DFT results

According to r2SCAN+U, triclinic Cr2NbV3(PO4)6 (P1, no. 1) has a shear elastic modulus of 54.6 GPa, a Young's modulus (Y) of 144 GPa, a Poisson's ratio ν of 0.32, a ρ of 3.40 g cm⁻³, an inverse volume compressibility of 133 GPa and an A_U of 0.18. At the r2SCAN+rVV10 level, orthorhombic RbCuPaSe3 (Cmcm, no. 63) shows an enthalpy of formation of -1.4 eV atom⁻¹. According to r2SCAN, tetragonal Sr2Pt3GaSn4 (P-4m2, no. 115) has a volume per atom of 23 Å³ per atom. At the r2SCAN level, tetragonal ScHf2P2 (P4/mbm, no. 127) shows an interband part of Im ε(ω) at a photon energy of 0.5 eV of 33, an interband part of Im ε(ω) at a photon energy of 0.75 eV of 33, an interband part of Im ε(ω) at a photon energy of 1 eV of 34, an interband part of Im ε(ω) at a photon energy of 1.25 eV of 27, an interband part of Im ε(ω) at a photon energy of 1.5 eV of 25 and an interband part of Im ε(ω) at a photon energy of 2 eV of 18. At the r2SCAN level, tetragonal MnNi5Al4 (P4/mmm, no. 123) shows a R(450 nm) of 41 %, a R(550 nm) of 40 %, a R(633 nm) of 45 % and a R(650 nm) of 47 %. According to r2SCAN, hexagonal Li2Rh (P6/mmm, no. 191) has a g(E_F) of 0.28 per eV per atom. According to r2SCAN, monoclinic Ta6Nb3Mo (P21/m, no. 11) has a volume per atom of 18 Å³ per atom. According to r2SCAN+U, monoclinic BaZnWF7 (P21/c, no. 14) has a barium 5p occupation number per atom of 6.0, an occupied Ba 5p band centre relative to the VBM of -11.74 eV, a zinc 3d occupation number per atom of 10, an occupied Zn 3d band centre relative to the VBM of -5.26 eV, a tungsten 5d occupation number per atom of 3.8 and an occupied W 5d band centre relative to the VBM of -2.35 eV. According to r2SCAN, monoclinic Ba4Ir3O10 (P21/c, no. 14) has a barium 5d density of states at the Fermi energy per eV per barium atom of 0.037, an iridium 5d density of states at the Fermi energy per eV per iridium atom of 0.72 and an oxygen 2p density of states at the Fermi energy per eV per oxygen atom of 0.17. At the r2SCAN+rVV10 level, cubic NaTl2RhCl6 (Fm-3m, no. 225) shows an energy separation ΔE to the next valence band of 0.00 eV. According to r2SCAN, orthorhombic LiNpHfS4 (Imma, no. 74) has an average Bader volume per Li atom of 4.2 Å^3, an average Bader volume per Np atom of 20.6 Å^3, an average Bader volume per Hf atom of 12.4 Å^3 and an average Bader volume per S atom of 32.4 Å^3. According to r2SCAN, hexagonal ScAgSn (P-62m, no. 189) has a principal EFG component V_zz at the Sc site of 1.49 ×10²¹ V/m², a quadrupole asymmetry parameter for scandium of 0.77, an absolute value of eQV_zz/h at the scandium nucleus of 7.91 MHz, a position of the highest-frequency peak in the scandium NQR spectrum of 1.59 MHz, a principal EFG component V_zz at the Ag site of -0.50 ×10²¹ V/m² and a quadrupole asymmetry parameter for silver of 0.59. According to r2SCAN, antiperovskite Mn3InN (Pm-3m, no. 221) has a g(E_F) of 0.52 per eV per atom. According to r2SCAN+U, hexagonal Ba3FeRu2O9 (P63mc, no. 186) has an average Bader charge of Ba of 1.61 e, an average Bader charge of Fe of 1.85 e, an average Bader charge of Ru of 1.94 e and an average Bader charge of O of -1.17 e. At the r2SCAN level, orthorhombic Ni2IrSi (Fmmm, no. 69) shows a ρλ product along the least favorable axis of 19.0 ×10⁻¹⁶ Ω m² and a transport spin polarisation of 41 %. According to r2SCAN, antiperovskite Co3ZnN has a net spin moment of 0.7 Bohr magnetons per atom.